DFT results

HSE06 gives the point defect Y_Pt in MoPt2-type WPt2 (1 in 18) a substitutional energy of 2.18 eV.
TM gives the point defect Cd_Zn in rhombohedral PdZnF6 [R-3] (1 in 4) (remark: doubtful: it includes the strain energy of another functional's geometry) a substitutional energy of 0.42 eV.